Calculated properties

r2SCAN gives Y3Mg2AgAu2In (Amm2) a width of hyperbolic range of 0.00 eV and a mean interband ε2 from 800 to 2500 nm of 31.
r2SCAN predicts that TbNiAl2 (Cmcm, No. 63) has a width of hyperbolic range of 0.00 eV and a mean interband ε2 from 800 to 2500 nm of 26.
r2SCAN gives CaIn6Ga (P4/mmm) a width of hyperbolic range of 0.00 eV and a mean interband ε2 from 800 to 2500 nm of 75.
r2SCAN gives β1-NiZn a width of hyperbolic range of 0.00 eV and a mean interband ε2 from 800 to 2500 nm of 20.
r2SCAN predicts that CaGeSi (P2/m, No. 10) has a width of hyperbolic range of 0.10 eV and a mean interband ε2 from 800 to 2500 nm of 1.8.
r2SCAN predicts that Zn3Ga2Al2 (P-1, No. 2) has a width of hyperbolic range of 0.00 eV and a mean interband ε2 from 800 to 2500 nm of 74.
r2SCAN predicts that NbRhGa2 (P4/mmm, No. 123) has a width of hyperbolic range of 0.00 eV and a mean interband ε2 from 800 to 2500 nm of 35.
r2SCAN gives SrRh2GaSn (P4/nmm, No. 129) a width of hyperbolic range of 0.00 eV and a mean interband ε2 from 800 to 2500 nm of 38.
r2SCAN predicts that La2Ir3AuGa4 (P-4m2) has a width of hyperbolic range of 0.00 eV and a mean interband ε2 from 800 to 2500 nm of 37.
r2SCAN gives Mg2ZrZn (Pmmm, No. 47) a width of hyperbolic range of 0.00 eV and a mean interband ε2 from 800 to 2500 nm of 28.
r2SCAN gives BaAgAl (P21/c) a width of hyperbolic range of 0.00 eV and a mean interband ε2 from 800 to 2500 nm of 35.
r2SCAN gives Y2IrSi (P21/m) a width of hyperbolic range of 0.00 eV and a mean interband ε2 from 800 to 2500 nm of 39.
r2SCAN gives Ca4Pd2Zn3 (C2/m) a width of hyperbolic range of 0.00 eV and a mean interband ε2 from 800 to 2500 nm of 39.
r2SCAN gives CaLa2Mg (Immm, No. 71) a width of hyperbolic range of 0.00 eV and a mean interband ε2 from 800 to 2500 nm of 44.
r2SCAN predicts that Ca2Pd3Sn4 (Cmce, No. 64) has a width of hyperbolic range of 0.00 eV and a mean interband ε2 from 800 to 2500 nm of 44.
r2SCAN predicts that YZnGa (Immm) has a width of hyperbolic range of 0.00 eV and a mean interband ε2 from 800 to 2500 nm of 23.
r2SCAN predicts that Y4Au3Al (Pmm2, No. 25) has a width of hyperbolic range of 0.00 eV and a mean interband ε2 from 800 to 2500 nm of 37.
r2SCAN predicts that Mg2Rh5InSi2 (P4/mbm, No. 127) has a width of hyperbolic range of 0.00 eV and a mean interband ε2 from 800 to 2500 nm of 33.
r2SCAN predicts that La2ScPd4Al3 (P-4m2, No. 115) has a width of hyperbolic range of 0.00 eV and a mean interband ε2 from 800 to 2500 nm of 41.
r2SCAN gives Sr2Cu4ZnGa3 (P-4m2, No. 115) a width of hyperbolic range of 0.00 eV and a mean interband ε2 from 800 to 2500 nm of 35.
r2SCAN predicts that BaPd6Si4 (P-6m2, No. 187) has a width of hyperbolic range of 0.00 eV and a mean interband ε2 from 800 to 2500 nm of 41.
r2SCAN gives Y2CuAu3Ga4 (P-4m2) a width of hyperbolic range of 0.00 eV and a mean interband ε2 from 800 to 2500 nm of 27.
r2SCAN+rVV10 predicts that InTe3 (Cmcm, No. 63) has a width of hyperbolic range of 0.74 eV and a mean interband ε2 from 800 to 2500 nm of 27.
r2SCAN+rVV10 gives La4Bi4O3S8F (I-42m, No. 121) a width of hyperbolic range of 0.93 eV and a mean interband ε2 from 800 to 2500 nm of 5.1.